Compound & Case & Functional & Remark & Harmonic frequency ω [cm⁻¹] \\
\hline
H-terminated Si(100)-(2×1) (one H per dimer atom) & band of the rock of CH2 bonded to C and Si (mixed with the rock of CH2 bonded to two C; one mode per cell) at the reacting site after the step Si-H* + Si(nPr)Cl3 → Si-Si(nPr)Cl2* + HCl, 1.2 nm² supercell & r2SCAN+rVV10 & the product may have lower forms & 687 \\
β-Si3N4(0001) functionalized with NH2 at 6.0/nm² and NH at 6.0/nm² & band of the rock of NH2 bonded to Si (one mode per cell) at the reacting site before the step N-HfCl3* + NH3 → N-HfCl2(NH2)* + HCl (earlier: HfCl4 binds at N-H and loses Cl as HCl), 1.5 nm² supercell & PBEsol & such values missed their lab check in r2SCAN+rVV10; less sure, as it couples to atoms that were held & 794 \\